Simulation summary

DFT-r2SCAN gives Li on Be's site in wurtzite BeO (P63mc) (charge -1, atom: Be with 4 O at 1.58 to 1.67 Å, 2.7 Å from the defect) a ground-state q_Bader(Be) of 1.72 e and a Δq_Bader(Be) relative to the pristine bulk of 0.00 e. DFT-HSE06 gives the Te–Ga complex (Te_As–Ga_As) in zinc blende GaAs (charge 0, spin 1/2, about Cs symmetry, nucleus: Te with 4 Ga at 2.67 to 2.77 Å, part of the defect, 3.94 Å from the atom with the most spin) (remark: the isotropic part lacks core polarization; in a test radical the isotropic part was over 25% off the all-electron value) a ¹²⁵Te principal hyperfine coupling of smallest magnitude of -126 MHz, a ¹²⁵Te hyperfine coupling, principal component of middle absolute value of -132 MHz and a principal hyperfine constant A of ¹²⁵Te with the greatest absolute value of -300 MHz. rev-vdW-DF2 gives the band of the symmetric N-H stretch of NH2 bonded to Si (one mode per cell) at the reacting site after the step N-H* + HfCl4 → N-HfCl3* + HCl on (0001)-oriented β-Si3N4 with 6.0 NH2 and 6.0 NH surface species per nm² (simulation cell of 1.5 nm²) (remark: not checked against measurements; the product may have lower forms) an integrated IR absorption intensity per cell, polarised along the surface normal of 2.7 km/mol. optB86b-vdW predicts that an AbC BcA-stacked parallel CdCl2 bilayer (stacking written from the bottom layer up, anion sites capitalized) (remark: not checked against measurements) has a ΔE_stack vs. AbC AbC of 0.29 meV per unit cell, an interlayer spacing d (between the facing atomic planes) of 2.967 Å, an interlayer shear mode (SM) frequency for rigid layers of 16.3 cm^-1 and a rigid-layer breathing mode frequency of 32.3 cm^-1. rev-vdW-DF2 gives (CH3)2NNH2 adsorbed on the (0001) surface of Ru precovered with 1.9 chd per nm² (1.59 nm² cell, chd: 1,3-cyclohexadiene) a nearest surface Ru distance from adsorbate N of 2.20 Å, a longest carbon-nitrogen bond length in the adsorbate of 1.48 Å and a d_N–N of the adsorbed species of 1.48 Å. rev-vdW-DF2 predicts that H2 adsorbed on Mo(110) precovered with 1.8 CH2CHCHCH2 per nm² (1.12 nm² cell) (remark: the layer has a lower arrangement that the search missed) has a nearest surface Mo distance from adsorbate H of 1.89 Å and a d_H–H of the adsorbed species of 0.89 Å. B3LYP-D4/C-PCM gives transition state 2 for oxidative attack of aqueous HO2⁻ on the Si-Ge bond of the SiGe model cluster Si(GeH3)(SiH3)(OH)-GeH3 (3 further explicit waters, etchant at 1 mol/L, multistep oxidation; at this point: Ge-O forms, Si-Ge breaks, O-O breaks and H transfer) a Si–Ge_LG distance (LG: leaving group) of 2.610 Å and an imaginary frequency magnitude of 409 cm^-1. DD-PBE0 on HSE06 geometries predicts that the H–In complex (H_i–In_Sn) in rutile SnO2 (defect charge +1, electron spin 1/2, point symmetry ~C1) has a sum of H atomic spin populations of 0.00 electrons, a sum of In atomic spin populations of 0.00 electrons, a sum of O atomic spin populations of 1.02 electrons and a sum of Sn atomic spin populations of -0.01 electrons. DFT-r2SCAN predicts that a Zn atom (bonded to 4 O; 3.81 Å from the defect) at interstitial H (charge -1; as a hydroxyl; nearest metals In at 2.7 Å, Zn at 2.7 Å, Ga at 2.8 Å, Zn at 2.8 Å and Zn at 3.3 Å) in non-crystalline In–Ga–Zn oxide with [In]:[Ga]:[Zn] = 5:1:6 (remark: not checked against measurements; a learned potential made the glass; it may ionize in a larger cell; metals trap two of the electrons, and in HSE06 such forms are almost never as stable as charge +1; without the cell's charged background, about 0.2 eV higher per unit of positive charge; with the core hole its sign may differ) has a Zn 1s binding energy shift in the initial-state approximation, relative to the Zn mean in the pristine film of 0.06 eV and a ΔEB(Zn 1s, initial state) with respect to the same site in the defect-free cell of 0.03 eV. rev-vdW-DF2 gives CH3 adsorbed on Al-terminated RuAl(100) precovered with 1.9 chd per nm² (1.61 nm² cell, chd: 1,3-cyclohexadiene) a nearest surface Al distance from adsorbate C of 2.01 Å and an intra-adsorbate C–H bond length of 1.10 Å. rev-vdW-DF2 gives the reaction TiCpCl3* → Ti(cyclo[CCHCHCHCH])Cl3* + H* on Si-terminated C49-TiSi2(021) (axes a < c < b) (remark: this method missed its lab check; an adsorbed state has a lower form, perhaps behind a barrier; further bonds break past the saddle) an Ea from the adsorbed reactant of 0.85 eV. HSE06 on r2SCAN+rVV10 geometries predicts that a parallel bilayer of GaSe-type AlSe on GaSe in AbbA CaaC stacking (stacking listed bottom to top, anions in uppercase, layers strained to a common in-plane lattice constant) (remark: not checked against measurements) has a VBM relative to the vacuum level above (at 0.18 of the way from Γ to K) of -6.022 eV, a VBM weight on layer 1 from the bottom of 61 %, a VBM weight on layer 2 from the bottom of 39 %, a CBM energy at the M point referenced to the top-surface vacuum level of -3.733 eV, a fraction of the CBM state localized on layer 1 from the bottom of 16 % and a fraction of the CBM state localized on layer 2 from the bottom of 84 %. rev-vdW-DF2 predicts that an ordered monolayer of the sulfonic acid C12H26O3S (R-SO3H → RSO3* + ½ H2, R = dodecyl) on clean Ir(111) (4.49 molecules/nm², 2 per cell) (remark: not checked against measurements; a thicker slab probably binds a little more strongly) has a ΔE_rxn per molecule (vs uncoated surface + gas, negative if favourable) of -1.86 eV and an area-normalised energy of reaction between the uncoated substrate and the vapour (negative when exothermic) of -8.4 eV/nm². ωB97M-V//r2SCAN+rVV10 gives the ligand transfer O* + CH3COCl → O-CO(CH3)* + Cl*, which hands Cl to a top Mg atom (originally bonded to 5 O) on bare MgO(100) (1.41 nm² cell) (remark: not checked against measurements) an adsorption energy of the reactant in the initial state, negative when bound of -0.56 eV and a reaction energy relative to the separated reactants of -1.55 eV. ωB97M-V//ωB97X-D3(BJ) predicts that the product complex of the gas-phase ligand exchange Rh(acac)(cod) + Al(CH3)2Cl → Rh(cod)Cl + Al(acac)(CH3)2 (singlet; acac: acetylacetonate, cod: 1,5-cyclooctadiene) (remark: not checked against measurements) has a ΔH(298 K) relative to separated reactants of -151.8 kJ mol⁻¹. DFT-HSE06 predicts that a silicon dangling bond back-bonded to three carbon atoms near the interface of Al2O3 with the (0001) face of 4H-SiC (0.9 Å into the 4H-SiC from interface 1, the Si face, (0001), of 4H-SiC against Al2O3, total charge 0, reaction: Si-H + H′2 → Si-H′ + HH′) (remark: one path at one site in one model; this method missed its lab check) has an E(initial) w.r.t. isolated passivated site (q = 0) + gas-phase H2 of 1.20 eV, a TS energy vs. isolated neutral passivated site + H2(g) of 3.07 eV and a FS energy vs. lone neutral passivated center and H2(g) of 1.20 eV. binary-encounter-Bethe (BEB) theory on G0W0 levels//ωB97X-D3(BJ) gives gaseous BCl(AsH3) (name: (arsine)chloroboron) (remark: not checked against measurements) a Maxwellian EII rate coefficient at kT_e = 2 eV of 3.8e-16 m³/s, a Maxwellian EII rate coefficient at kT_e = 3 eV of 2.9e-15 m³/s, a Maxwellian EII rate coefficient at kT_e = 5 eV of 1.8e-14 m³/s and a Maxwellian EII rate coefficient at kT_e = 10 eV of 8.7e-14 m³/s. DFT-HSE06 gives vacancy-compensated Mg-doped Pca2₁ Hf0.25Zr0.75O2, Mg on 6.25% of cation sites and vacancies on 3.12% of O sites (fully relaxed Zr23Hf7Mg2O62 supercell, one special quasi-random structure) (remark: not checked against measurements) a bulk modulus K (VRH) of 202 GPa and a GH of 97 GPa. r2SCAN+rVV10 gives one H2O molecule in amorphous GeSe2 (at one cell's bottleneck, centred 2.05 Å from the nearest atom of the undisturbed glass, closest contact H to Se 2.26 Å) (remark: not checked against measurements; a learned potential made the glass; a lower path may be missing) an energy barrier for permeation from the gas phase to the highest saddle point on the most favourable path through the glass of 0.23 eV, a percolation barrier for diffusion through the glass, measured from the deepest site of 0.79 eV and a permeation-barrier zero-point correction ΔE_ZPE of 0.06 eV. LAK on r2SCAN geometries predicts that an O atom (bonded to 2 Ga and 1 Zn; 2.56 Å from the defect) at an O vacancy holding one H (charge +1; as H on metal; the missing O was bonded to 1 In, 2 Ga and 1 Zn; nearest metals Ga at 2.0 Å, Zn at 2.1 Å, In at 2.3 Å, Ga at 2.4 Å and Ga at 3.4 Å) in non-crystalline In–Ga–Zn oxide with [In]:[Ga]:[Zn] = 2:3:1 (remark: such values missed their lab check; a learned potential made the glass; includes a lasting rearrangement of the glass; the sign means little, as η is near 1) has a ¹⁷O quadrupole coupling C_Q (eQV_zz/h) of -4.01 MHz. HSE06+D3(BJ) predicts that a V_O–2H complex near the a-HfO2/monolayer WS2 interface (in the amorphous HfO2, 1.1 Å away from interface 1) (remark: one site in one model; a metastable level; the passivant doesn't stay bonded at the defect; this method missed its lab check) has a (+3/+2) charge transition level above the VBM of monolayer WS2 of 0.16 eV. rev-vdW-DF2 predicts that CH2C(O)CHC(CH2)O* + O* → CH2C(O)CHC(CH)O* + OH* on Pt(111) (remark: not checked against measurements) has a ΔrE for separately adsorbed species of 0.17 eV. binary-encounter-Bethe (BEB) theory on G0W0 levels//ωB97X-D3(BJ) gives gaseous Ru(CO)4(thf) (name: tetracarbonyl(tetrahydrofuran)ruthenium) (remark: not checked against measurements) a maximum total electron-impact ionization cross section of 30.9 Å² and an electron energy at the ionization cross section maximum of 84 eV. rev-vdW-DF2 gives decomposition of adsorbed cyclic CH2CH2CH2CH2CH2CH2CH2CH2 into adsorbed cyclic CH2CH2CH2CH2CH2CH2CH2CH plus adsorbed H on θ-CuAl2(101) with Al/Cu termination (remark: this method missed its lab check) an Ea from the adsorbed reactant of 1.53 eV and an apparent activation energy relative to the gas-phase reactant of 1.03 eV. DFT-HSE06 gives N replacing O near the interface of an amorphous HfO2 layer on amorphous InGa3Zn2O8 (0.6 Å from interface 1 in a-InGa3Zn2O8, coordinated by 1 Ga, 1 Hf and 1 Zn) (remark: one site in one model) a net spin moment, q = 0 of 1 μ_B, a nearest-neighbour distance of the N atom (N–Ga), q = 0 of 1.884 Å, a net atomic charge on the N atom from IAO population analysis, charge state 0 of -0.87 e and a Hirshfeld spin moment of the N atom carrying the most spin, charge state 0 of 0.80 μ_B. DFT (LDA) predicts that Bi-substituted SrZrO3 perovskite (2 Bi replacing Sr, 1 Sr vacancy, 8-f.u. cell) (cell relaxed to zero stress, most favorable configuration found, in space group Pm, pseudocubic coordinate system with a ≤ b ≤ c) (remark: not checked against measurements) has a unit-cell dimension a of 4.042 Å, a lattice parameter b of 4.043 Å, a unit-cell dimension c of 4.067 Å, a cell volume per formula unit of 66.46 Å3, a mean metal–anion–metal bridging angle between octahedra of 153.1 degrees and a max(abs(α − 90°), abs(β − 90°), abs(γ − 90°)) of 0.3 degrees. r2SCAN ΔSCF on r2SCAN+rVV10 geometries predicts that an O atom (in CH3O3S; bonded to S) of reacted MeSO3H (split into CH3O3S (on Hf) and H (on O)) on hydroxylated monoclinic HfO2(-111), with 2.3 terminal OH and 2.3 bridging OH per nm² (coverage 0.76 per nm²) (remark: not checked against measurements; other products may be lower) has an initial-state part of the O 1s shift (relative to O bonded to S in gaseous MeSO3H) of -0.24 eV. r2SCAN with semicore states predicts that an In atom (bonded to 5 O at 2.04 to 2.44 Å) in non-crystalline In–Ga–Zn oxide with [In]:[Ga]:[Zn] = 1:4:1 (defect-free quenched configuration #6) (remark: such values missed their lab check, which had only other elements; a learned potential made the glass) has a QCC C_Q for In-115 of -302 MHz. RPBE ΔSCF on r2SCAN+rVV10 geometries predicts that an N atom (in C2H6N; bonded to 2 C, and to 2 Ti of the surface) of reacted SiMe2(NMe2)2 (split into C4H10NSi (on Ti), 2 × H (on Ti) and C2H6N (on Ti)) on clean Ti(0001) (0.84 nm⁻² coverage) (remark: not checked against measurements; other products may be lower) has a vacuum-referenced N 1s binding-energy shift (work function of the adsorbate-free surface added) vs. gas-phase SiMe2(NMe2)2 (N bonded to 2 C and Si) of -0.72 eV. r2SCAN on HSE06 geometries gives the Ga–C complex (Ga_Al–C_O) in α-Al2O3 (charge +3, spin 1/2, about C1 symmetry, nucleus: Ga with 5 O at 1.91 to 2.05 Å and 1 C at 2.12 Å, part of the defect, 2.12 Å from the atom with the most spin) a nuclear quadrupole coupling constant (NQCC) of gallium-69 of 18.8 MHz and a local spin population from Voronoi analysis of 0.031 electrons. RPBE//rev-vdW-DF2 gives Rh(acac)(CO)2 on B-covered Rh(211) at 11.2 B per nm² (1.78 nm² cell, acac: acetylacetonate) (remark: the same calculation in rev-vdW-DF2 missed its lab check on clean surfaces; the surface itself rearranges) a chemisorption or physisorption energy (negative if bound) of -1.18 eV. DFT-HSE06 predicts that the Sn–O complex (Sn_C–O_C) in diamond (C) (most stable configuration of each charge state) has a variation in defect formation energy with Fermi level at the top of the valence band, charge state +1, isotropic volume change of -1.5% of 800 meV, a variation in defect formation energy with Fermi level at the top of the valence band, charge state +1, isotropic volume change of +1.5% of -783 meV, a change in defect formation energy at -2% biaxial strain in the (001) plane, most favorable orientation, charge state +1, Fermi level at the VBM of 1635 meV, a change in defect formation energy at +2% biaxial strain in the (001) plane, most favorable orientation, charge state +1, Fermi level at the VBM of -1759 meV, a formation enthalpy change of the defect in charge state +1 with uniaxial loading along [110] to -1% strain, preferred orientation, Fermi energy at the valence-band edge of 360 meV and a formation enthalpy change of the defect in charge state +1 with uniaxial loading along [110] to +1% strain, preferred orientation, Fermi energy at the valence-band edge of -540 meV.